DFT results

gas-phase dissociative electron attachment e⁻ + GaCl3(SMe2) → GaCl2(SMe2) + Cl⁻; PBE0-D3(BJ)//ωB97X-D3(BJ) (remark: not checked against measurements); thermochemical threshold at 0 K: 0.82 eV
the reaction cyclo[CH(SiH2)CHCHCHCH]* → (Cp)* + SiH2* on Ni-terminated δ-Ni2Si(100) (axes b < a < c); harmonic transition-state theory on optB88-vdW//rev-vdW-DF2 (remark: the same calculation in rev-vdW-DF2 missed its lab check on barriers; no saddle, as the path falls straight to the products); base-10 logarithm of the forward reaction rate constant in s⁻¹ at 200 °C: 7.5; base-10 logarithm of the forward reaction rate constant in s⁻¹ at 300 °C: 8.7; base-10 logarithm of the forward reaction rate constant in s⁻¹ at 400 °C: 9.5; lg(k_rev/s⁻¹) at 300 °C, site-normalised, unit coverages: 8.7
otherwise H-terminated Si(110), reaction SiH3Cl(g) → SiH2Cl* + H* (dissociative adsorption) at two bonded surface atoms (bare Si and bare Si), 1.25 nm² surface cell; transition-state theory on HSE06-D3(BJ)//r2SCAN+rVV10 (remark: r2SCAN+rVV10 missed its lab check on barriers); log10(k/s⁻¹) from the adsorbed state at 800 °C: 11.1; log10(k/s⁻¹) from the adsorbed state at 1000 °C: 11.3
monoclinic HfO2 in P2_1/c, no. 14, hydrogen–barium defect pair (H(i)–Ba(Hf)), charge -3, C1 symmetry, local vibrational mode: the highest of 3; RPBE at r2SCAN's lattice (remark: may depend on the cell's size and k-points); harmonic vibrational wavenumber: 1323 cm⁻¹